Simulation summary

formula, symmetry, case, functional, 50% thermal conductivity accumulation frequency [cm-1], 90% thermal conductivity accumulation frequency [cm-1]
ZnPt₃O₆, Cmmm, at 600 K, r2SCAN, 64, 239
CaPdVO₅, P-1, at 300 K, r2SCAN, 64, 314
KAl(CO₃)₂, R-3, at 600 K, r2SCAN, 87, 338
MgSeO₄, Cmcm, at 600 K, r2SCAN, 93, 236
MnPd₂O₆, P-31m, at 300 K, r2SCAN+rVV10, 111, 221
CaMg₂Bi₂, P-3m1, at 300 K, r2SCAN+rVV10, 39, 68
CuZn₂MnS₄, I-42m, at 300 K, r2SCAN, 45, 82
Ba₃Fe₂WO₉, P6₃mc, at 600 K, r2SCAN+U, 52, 183